Calculations on Ag2 Ba1 Cu2 Se4 Tl1 (space group Cmm2, orthorhombic) with r2SCAN (remark: the magnetic order is undecided) yield a magnetic moment of 0.05 μB per atom.
Calculations on Sb2 Si2 Y5 (space group Cmce, orthorhombic) with r2SCAN yield a magnetic moment of 0.00 μB per atom.
With HSE06, we obtain for Ge2 O6 Pd1 (space group P-31m, trigonal) a magnetic moment of 0.00 μB per atom.
With r2SCAN, we obtain for Y2In2Te3Se (space group R3m) a magnetic moment of 0.00 μB per atom.